First-principles data

Formula & Space group & Method & Result \\
\hline
Sr2La4As3O2 & I4/mmm & r²SCAN+rVV10 & mean atoms-in-molecules (AIM) charge on Sr 1.45 e; mean atoms-in-molecules (AIM) charge on La 1.45 e; mean atoms-in-molecules (AIM) charge on As -1.95 e; mean atoms-in-molecules (AIM) charge on O -1.44 e \\
SrLa3NiCoO8 & Pm & r²SCAN+U & theoretical energy band gap 1.0 eV \\
Cd2UOsO8 & Cmmm & r²SCAN + SOC & r2SCAN E_g w/ SOC 0.35 eV \\
PdTeO3 & C2/m & r²SCAN+rVV10 & conduction-band mass along the layers 0.81 mₑ; electron DOS mass m_de 1.9 mₑ; CB effective density of states at 300 K 6.3e+19 cm^-3; energy distance from the lowest conduction band to the next 1.60 eV; valence-band hole effective mass 1.5 mₑ; in-plane m_h* 1.0 mₑ \\
Sr3Pt4Ga7 & C2/m & DFT-r2SCAN & real permittivity ε′ at 633 nm -10; imaginary permittivity ε″ at 633 nm 19 \\
Sc2Co2Sn & Immm & DFT-r2SCAN & heat of formation -0.4 eV per atom \\
ZrMo & P4/nmm & DFT-r2SCAN & resistivity–mean free path product along the worst axis 13.8 ×10⁻¹⁶ Ω m² \\
Rb2PrSmSe4 & P2/m & r²SCAN+rVV10 & electron DOS mass m_de 1.1 mₑ; CB effective density of states at 300 K 2.7e+19 cm^-3; energy distance from the lowest conduction band to the next 0.02 eV; valence-band hole effective mass 0.75 mₑ; hole density-of-states effective mass 1.4 mₑ; effective density of states at the valence band edge at 300 K 4.4e+19 cm^-3 \\